Compound, Method, Remark, Substitutional Au energy relative to the most stable Au site there [eV], Energy of the Au–vacancy complex on Ir sites above the most stable Au configuration there [eV]
gold diffusion in the Ir lattice, r2SCAN meta-GGA, this method missed its lab check, 0.00, 1.33